La2CrReN6 (Fm-3m), no spin by r²SCAN → modulus of rigidity (G) 113 GPa, modulus of elasticity in tension 294 GPa
LiBiO2 (Iba2) by r²SCAN+rVV10 → magnetization M 0.00 μ_B/atom
UCoB4 (Pbam) by r²SCAN → maximum magnetic moment on an individual atom 1.52 μB, saturation magnetization 0.00 T, magnitude of the spin polarisation P at the Fermi energy 0.0 %, lowest energy among non-FM spin configurations, referenced to FM -26 meV per magnetic atom
MnSn2F6 (P21/c) by GGA-PBEsol → formation energy per atom -2.21 eV/atom
BaHgCrF4 (P4/nmm) by r²SCAN+U → calculated energy band gap 2.78 eV
triiron phosphide (Pnma) by GGA-PBE → magnetization M 1.40 μ_B/atom; vs expt.: Fe3P (I-4): saturation moment per atom 1.35 μB
LiCoFeO3 (C2/m), gap: HSE06, wavelength: 589, thickness: 500 by r²SCAN+U with independent particles and HSE06's gap, at long wavelengths → n(0) (IPA) 2.20, static birefringence Δn (IPA) 0.073
Ag3InCl6 (P-31c) by r²SCAN+rVV10 → D_calc 4.59 g cm⁻³, formation energy ΔEcp relative to the most competing phases 11 meV per atom, crystal binding energy relative to isolated atoms 2.98 eV/atom
ScIBr (P-1) by r²SCAN+rVV10 → V/N 30.2 Å3/atom
CoMn2O4 (I41/a) by r²SCAN+U → magnetization M 0.71 μ_B/atom; vs expt.: CoMn2O4 (spinel): saturation moment per atom 0.014 μB (4 K)
α-AgVO3 (C2/c) by r²SCAN → formation energy per atom -1.85 eV/atom
TaMn4Ni (P4/mmm) by r²SCAN → V/N 14.2 Å3/atom
LiCuFeF6 (P42nm) by r²SCAN → current spin polarization along the optimal direction 0.0 %, max. AM spin splitting 0.00 eV, avg. altermagnetic splitting ΔE_avg 0.000 eV, altermagnetic (AM) stabilisation energy ΔE = min(E_non-AM) − min(EAM) -10.5 meV per magnetic atom
barium hexafluorosilicate (R-3m), start: r²SCAN by G0W0@r²SCAN → minimum direct G0W0 band gap (r2SCAN starting point) 12.88 eV, ΔEg (direct minus fundamental, G0W0 from r²SCAN) 0.00 eV
Eu5Au11In4 (I4/m) by GGA-PBE → magnetization M 0.00 μ_B/atom
PbTiSiO5 (C2/c) by r²SCAN → V/N 12.4 Å3/atom
Eu(OH)Br2 (P21/m) by r²SCAN (remark: the magnetic order is undecided) → maximum magnetic moment on an individual atom 6.14 μB, saturation magnetization 0.64 T, magnitude of the spin polarisation P at the Fermi energy 99 %, lowest energy among non-FM spin configurations, referenced to FM 1 meV per magnetic atom
NaMnH3 (Pm-3m) by r²SCAN → V/N 9.9 Å3/atom
Hf2AgCd (P4/nmm) by r²SCAN → bulk modulus 105 GPa
WMnB2 (I41md) by r²SCAN → maximum magnetic moment on an individual atom 2.42 μB, saturation magnetization 0.00 T, magnitude of the spin polarisation P at the Fermi energy 0.0 %, lowest energy among non-FM spin configurations, referenced to FM -4.5 meV per magnetic atom
Ti2SnN (P63/mmc) by r²SCAN → magnetization M 0.00 μ_B/atom
Ag2FeCl4 (I-42m) by r²SCAN+U (remark: the magnetic order is undecided) → magnetization M 0.57 μ_B/atom
Lu3O4F (R-3m) by HSE06 → magnetization M 0.00 μ_B/atom
Ga4SeS5 (Pmm2), gap: HSE06, wavelength: 589, thickness: 500 by r²SCAN+rVV10 → calculated EP at the smallest direct gap 0.31 eV